{"formula": "ZnInGaO4", "sg": "R3m", "case": "Ir on In's site, ordered model, neutral, averaged over directions", "xc": "HSE06 (partly with r2SCAN force constants) + T-matrix and Boltzmann transport", "remark": "the same calculation in r2SCAN missed its lab check; the real, disordered material conducts heat much less well", "lattice thermal conductivity at 300 K (1e17 defects/cm³) [W/(m K)]": 24.6, "lattice thermal conductivity at 300 K (1e18 defects/cm³) [W/(m K)]": 24.6, "lattice thermal conductivity at 300 K (1e19 defects/cm³) [W/(m K)]": 24.5, "lattice thermal conductivity at 300 K (1e20 defects/cm³) [W/(m K)]": 23.4, "lattice thermal conductivity at 300 K (1e21 defects/cm³) [W/(m K)]": 17.8}
{"formula": "zinc-blende BP", "sg": "F-43m", "case": "interstitial Ta, charge +1, no free-carrier scattering", "xc": "PBEsol (partly with r2SCAN force constants) + T-matrix and Boltzmann transport", "remark": "the same calculation in r2SCAN missed its lab check on dopants that give free carriers; rough, as it's largely extrapolated to long waves; from a small supercell, whose images affect the defect strongly", "lattice thermal conductivity at 300 K (1e21 defects/cm³) [W/(m K)]": 20.2}
{"formula": "monoclinic zirconium oxide", "sg": "P2_1/c, No. 14", "case": "As replacing O, O site with CN = 3, charge q = +5, As off-site after optimization, akin to a close interstitial–vacancy pair, carrier scattering excluded, defect conc. 1E20/cm³, directional avg.", "xc": "HSE06 (partly with r2SCAN force constants) + T-matrix and Boltzmann transport", "remark": "the same calculation in r2SCAN missed its lab check on dopants that give free carriers; the defect's scattering is probably a little low; the host's anharmonic force constants fit less well than usual", "lattice thermal conductivity at 300 K (with only the defect's force-constant change) [W/(m K)]": 7.26}
{"formula": "rutile SnO2", "sg": "P42/mnm", "case": "Se on O's site, neutral, Se relaxed off the site, 1e20 defects/cm³", "xc": "HSE06 (partly with r2SCAN force constants) + T-matrix and Boltzmann transport", "remark": "the same calculation in r2SCAN missed its lab check", "lattice thermal conductivity at 300 K (perpendicular to c) [W/(m K)]": 28.2, "lattice thermal conductivity at 300 K (along c) [W/(m K)]": 42.0}
{"formula": "cubic diamond (carbon)", "case": "Ni on a lattice site, q = +2, without phonon-carrier scattering", "xc": "PBEsol (partly with r2SCAN force constants) + T-matrix and Boltzmann transport", "remark": "the same calculation in r2SCAN missed its lab check on dopants that give free carriers; from a small supercell, whose images affect the defect strongly", "lattice thermal conductivity at 300 K (1e17 defects/cm³) [W/(m K)]": 2290, "lattice thermal conductivity at 300 K (1e18 defects/cm³) [W/(m K)]": 2160, "lattice thermal conductivity at 300 K (1e19 defects/cm³) [W/(m K)]": 1570, "lattice thermal conductivity at 300 K (1e20 defects/cm³) [W/(m K)]": 604}
{"formula": "3C-carborundum", "sg": "F-43m, No. 216", "case": "Cu replacing C, charge q = 0, 2S = 3, n_def = 1×10²⁰ cm⁻³", "xc": "PBEsol (partly with r2SCAN force constants) + T-matrix and Boltzmann transport", "remark": "the same calculation in r2SCAN missed its lab check; leaves out scattering by the defect's spin or reorientation; may not be converged in the phonon mesh; from a small supercell, whose images affect the defect strongly", "lattice thermal conductivity at 300 K (free paths limited by boundaries to 20 nm) [W/(m K)]": 28.0, "lattice thermal conductivity at 300 K (free paths limited by boundaries to 100 nm) [W/(m K)]": 58.9, "lattice thermal conductivity at 300 K (free paths limited by boundaries to 1000 nm) [W/(m K)]": 94.2}
{"formula": "InAs (indium(III) arsenide)", "case": "Sn replacing As, charge state +1, 2 unpaired electrons, free-carrier scattering neglected, defect concentration 1 × 10²⁰ cm⁻³", "xc": "HSE06 (partly with r2SCAN force constants) + T-matrix and Boltzmann transport", "remark": "the same calculation in r2SCAN missed its lab check on dopants that give free carriers; the defect's scattering is probably a little low; leaves out scattering by the defect's spin or reorientation; rough, as its electronic state depends on the k-points", "lattice thermal conductivity at 300 K (with only the defect's force-constant change) [W/(m K)]": 13.4}
{"formula": "AlSb (aluminium antimonide)", "case": "Zr replacing Al, [defect] = 1×10²⁰ cm⁻³, q = +1, ignoring scattering from mobile carriers", "xc": "PBEsol (partly with r2SCAN force constants) + T-matrix and Boltzmann transport", "remark": "the same calculation in r2SCAN missed its lab check on dopants that give free carriers", "lattice thermal conductivity at 300 K (with only the defect's mass change) [W/(m K)]": 30.5}
{"formula": "AlN (aluminium nitride)", "case": "Ni replacing Al, orientation-averaged, defect charge -1, spin moment 2 μB, concentration 1·10²⁰ cm⁻³, neglecting scattering by free electrons and holes", "xc": "PBEsol (partly with r2SCAN force constants) + T-matrix and Boltzmann transport", "remark": "the same calculation in r2SCAN missed its lab check on dopants that give free carriers; the defect's scattering is probably a little low; leaves out scattering by the defect's spin or reorientation; from a small supercell, whose images affect the defect strongly; sensitive to a small gap between the defect's levels", "lattice thermal conductivity at 300 K (free paths limited by boundaries to 20 nm) [W/(m K)]": 27.2, "lattice thermal conductivity at 300 K (free paths limited by boundaries to 100 nm) [W/(m K)]": 53.2, "lattice thermal conductivity at 300 K (free paths limited by boundaries to 1000 nm) [W/(m K)]": 80.7}
{"formula": "MgO", "sg": "Fm-3m", "case": "Sb on Mg's site, charge -1, no free-carrier scattering, 1e20 defects/cm³", "xc": "HSE06 (partly with r2SCAN force constants) + T-matrix and Boltzmann transport", "remark": "the same calculation in r2SCAN missed its lab check on dopants that give free carriers; the defect's scattering is probably a little low; may not be converged in the phonon mesh", "lattice thermal conductivity at 300 K (free paths limited by boundaries to 20 nm) [W/(m K)]": 13.4, "lattice thermal conductivity at 300 K (free paths limited by boundaries to 100 nm) [W/(m K)]": 17.9, "lattice thermal conductivity at 300 K (free paths limited by boundaries to 1000 nm) [W/(m K)]": 20.4}
{"formula": "monoclinic hafnium dioxide", "case": "Cu replacing Hf, charge state -2, 1 unpaired electron, off-centre Cu, no phonon scattering by free carriers, 1×10^20 cm^-3 defects, averaged over crystal directions", "xc": "HSE06 (partly with r2SCAN force constants) + T-matrix and Boltzmann transport", "remark": "the same calculation in r2SCAN missed its lab check on dopants that give free carriers; the defect's scattering is probably a little low; leaves out scattering by the defect's spin or reorientation; the host's anharmonic force constants fit less well than usual", "lattice thermal conductivity at 300 K (free paths limited by boundaries to 20 nm) [W/(m K)]": 4.60, "lattice thermal conductivity at 300 K (free paths limited by boundaries to 100 nm) [W/(m K)]": 6.76, "lattice thermal conductivity at 300 K (free paths limited by boundaries to 1000 nm) [W/(m K)]": 9.25}
{"formula": "ZnO (zinc(II) oxide)", "case": "Co replacing Zn, orientation-averaged, defect charge +1, spin moment 4 μB, concentration 1·10²⁰ cm⁻³, neglecting scattering by free electrons and holes", "xc": "HSE06 (partly with r2SCAN force constants) + T-matrix and Boltzmann transport", "remark": "the same calculation in r2SCAN missed its lab check on dopants that give free carriers; leaves out scattering by the defect's spin or reorientation; the change in the bonds probably reaches beyond the atoms calculated", "lattice thermal conductivity at 300 K (with only the defect's mass change) [W/(m K)]": 54.0}
{"formula": "β-Ga2O3", "sg": "C2/m", "case": "Br on O's site, threefold (two octahedral Ga neighbors) O site, charge +1, no free-carrier scattering, 1e20 defects/cm³, axes b < c < a", "xc": "r2SCAN + T-matrix and Boltzmann transport", "remark": "this method missed its lab check on dopants that give free carriers; the defect's scattering is probably a little low", "lattice thermal conductivity at 300 K (along a) [W/(m K)]": 12.0, "lattice thermal conductivity at 300 K (along b) [W/(m K)]": 18.1, "lattice thermal conductivity at 300 K (perpendicular to a and b) [W/(m K)]": 15.5}
{"formula": "ZnSe (zinc(II) selenide)", "case": "As replacing Se, [defect] = 1×10²⁰ cm⁻³, q = -1, ignoring scattering from mobile carriers", "xc": "r2SCAN + T-matrix and Boltzmann transport", "remark": "this method missed its lab check on dopants that give free carriers; the change in the bonds probably reaches beyond the atoms calculated", "lattice thermal conductivity at 300 K (with only the defect's mass change) [W/(m K)]": 18.2}
{"formula": "ZnTe", "sg": "F-43m", "case": "Ge on Te's site, charge -2, no free-carrier scattering", "xc": "HSE06 (partly with r2SCAN force constants) + T-matrix and Boltzmann transport", "remark": "the same calculation in r2SCAN missed its lab check on dopants that give free carriers; the defect's scattering is probably a little low; the change in the bonds probably reaches beyond the atoms calculated", "lattice thermal conductivity at 300 K (1e17 defects/cm³) [W/(m K)]": 17.9, "lattice thermal conductivity at 300 K (1e18 defects/cm³) [W/(m K)]": 17.9, "lattice thermal conductivity at 300 K (1e19 defects/cm³) [W/(m K)]": 17.5, "lattice thermal conductivity at 300 K (1e20 defects/cm³) [W/(m K)]": 14.5, "lattice thermal conductivity at 300 K (1e21 defects/cm³) [W/(m K)]": 7.26}
{"formula": "alpha-Al2O3", "sg": "R-3c", "case": "As on O's site, neutral, 1 unpaired electron, 1e20 defects/cm³", "xc": "r2SCAN + T-matrix and Boltzmann transport", "remark": "this method missed its lab check; leaves out scattering by the defect's spin or reorientation", "lattice thermal conductivity at 300 K (perpendicular to c) [W/(m K)]": 25.8, "lattice thermal conductivity at 300 K (along c) [W/(m K)]": 26.0}
{"formula": "GaN (gallium(III) nitride)", "case": "Pb replacing Ga, charge state -1, free-carrier scattering neglected, defect concentration 1 × 10²⁰ cm⁻³, directionally averaged", "xc": "r2SCAN + T-matrix and Boltzmann transport", "remark": "this method missed its lab check on dopants that give free carriers", "lattice thermal conductivity at 300 K (with only the defect's mass change) [W/(m K)]": 105}
{"formula": "beta-trisilicon tetranitride", "case": "vanadium replacing Si, charge state +1, free-carrier scattering neglected, defect concentration 1 × 10²⁰ cm⁻³, directionally averaged", "xc": "r2SCAN + T-matrix and Boltzmann transport", "remark": "this method missed its lab check on dopants that give free carriers; the defect's scattering is probably a little low; this method makes the pure crystal's conductivity far too high", "lattice thermal conductivity at 300 K (free paths limited by boundaries to 20 nm) [W/(m K)]": 19.7, "lattice thermal conductivity at 300 K (free paths limited by boundaries to 100 nm) [W/(m K)]": 41.6, "lattice thermal conductivity at 300 K (free paths limited by boundaries to 1000 nm) [W/(m K)]": 79.0}
{"formula": "wurtzite InN", "sg": "P63mc", "case": "W on In's site, charge +3, no free-carrier scattering, 1e20 defects/cm³", "xc": "PBEsol (partly with r2SCAN force constants) + T-matrix and Boltzmann transport", "remark": "the same calculation in r2SCAN missed its lab check on dopants that give free carriers; the defect's scattering is probably a little low; from a small supercell, whose images affect the defect strongly; the host's gap nearly or wholly closes in this functional", "lattice thermal conductivity at 300 K (perpendicular to c) [W/(m K)]": 48.5, "lattice thermal conductivity at 300 K (along c) [W/(m K)]": 49.6}